Computed values

We ran r2SCAN50 on hexagonal GaS (-2.25% uniaxial strain along [0001]) and found that its calculated E_g (direct) is 5.079 eV. Experimentally, unstrained GaS (hexagonal layered, P63/mmc) has a smallest direct gap of 3.1 eV.

We ran DD-RSH-CAM on orthorhombic CdMgSSe (Pmc21, orthorhombic) and found that its calculated E_g (direct) is 3.511 eV.

We ran DD-RSH-CAM on trigonal ordered Cd0.875Zn0.125Se (P3m1, trigonal) and found that its calculated E_g (direct) is 1.989 eV.

We ran DFT-PBEsol on CsRb2Ir3Te6 (Cm) and found that its calculated E_g (direct) is 0.948 eV.